compound, system, functional, remark, result
Ru(CH3)Cp(CO)2 adsorbed on Ru(0001), -, RPBE//rev-vdW-DF2, the same calculation in rev-vdW-DF2 missed its lab check, "binding energy to the surface (negative if bound) -0.42 eV; E_form using solid Ru and CH4, H2O and H2 gases as references 10.82 eV"
"Mo(CO)6 on m-HfO2(-111) bearing 2.3 singly coordinated OH, 2.3 bridging OH and 2.3 molecular H2O per nm²", "molecular adsorption, coverage 0.76 nm⁻²", RPA@PBEsol//r2SCAN+rVV10, not checked against measurements, ΔE_ads (negative means binding) -0.51 eV
"Sb(NMe2)3 adsorbed on hydroxylated α-Al2O3(0001), with 15.3 bridging OH per nm²", "molecular adsorption, coverage 0.73 nm⁻²", ωB97M-V//r2SCAN+rVV10, not checked against measurements, ΔE_ads (negative means binding) -0.96 eV
H2S adsorbed on α-cristobalite SiO2(101) with 4.9 Cl per nm², "coverage 0.61 per nm², intact", rev-vdW-DF2//r2SCAN+rVV10, not checked against measurements, ΔE_ads (negative means binding) -0.18 eV
"tricarbonyl(2,3-dimethylbutadiene)ruthenium adsorbed on Si(100)-(2×1), with one H on each dimer atom", "molecular adsorption, coverage 0.85 nm⁻²", r2SCAN+rVV10, not checked against measurements, ΔE_ads (negative means binding) -0.55 eV
AlEt3 adsorbed on bare Cu2O(111), "molecular adsorption, coverage 0.81 nm⁻²", rev-vdW-DF2//r2SCAN+rVV10, "not checked against measurements; distant slab atoms move, so it may depend on the cell's size; counts from the monomer, though the vapour can be largely dimers; the surface is metastable, as it has a lower form; at best metastable, as a reacted form is lower in r2SCAN+rVV10", ΔE_ads (negative means binding) -2.52 eV
O adatom on clean Ni(100), surface concentration 1.04E14 cm-2, rev-vdW-DF2, the same calculation in r2SCAN+rVV10 missed its lab check, ΔE_ads (negative means binding) -5.87 eV; adsorption energy relative to ½ O2 -2.78 eV
PH3 adsorbed on bare wurtzite-phase ZnO(10-10), "molecular adsorption, coverage 0.75 nm⁻²", r2SCAN+rVV10, not checked against measurements, ΔE_ads (negative means binding) -1.05 eV
"H2S adsorbed on AlN(0001), with three F for every four top Al atoms", "coverage 1.00 per nm², intact", rev-vdW-DF2//r2SCAN+rVV10, not checked against measurements; the slab has an unscreened polarization field; a bond of the surface opens, ΔE_ads (negative means binding) -1.58 eV
BH2Cl adsorbed on Mo(111), -, r2SCAN+rVV10//rev-vdW-DF2, "the same calculation in rev-vdW-DF2 missed its lab check; some starts fell apart, so it may be short-lived", "binding energy to the surface (negative if bound) -2.81 eV; formation energy taking BH3(g), HCl(g) and H2(g) as reference states -3.75 eV"